When Hg4MgSe4Te (I-4m2) (+1.2% biaxial strain in the (001) plane) is calculated with DFT (PBEsol), the calculated electronic band gap is 0.00 eV.

We ran HSE06 hybrid DFT on SnBa3O (Pm-3m) (on the lattice of Sr3SnO) and found that its calculated electronic band gap is 0.00 eV.

When Bi4As2TeSe3 (Cm) is calculated with HSE06 hybrid DFT, the calculated electronic band gap is 0.38 eV.

We ran r2SCAN meta-GGA on SrZn2F6 (P-31m) (-2% uniaxial strain along [1-100]) and found that its calculated electronic band gap is 5.38 eV.

We ran HISS on Rh3AsP (I212121) (+1.6% biaxial strain in the (100) plane) and found that its calculated electronic band gap is 0.00 eV.

When AlGa2In2As4P (Cm) is calculated with HSE06 hybrid DFT, the calculated electronic band gap is 1.27 eV.

When TaNbW8Mo2 (P-1) is calculated with DFT (PBEsol), the calculated electronic band gap is 0.00 eV.

We ran HSE06 hybrid DFT on ordered In0.2Ga0.8P (I-4) and found that its calculated electronic band gap is 2.32 eV.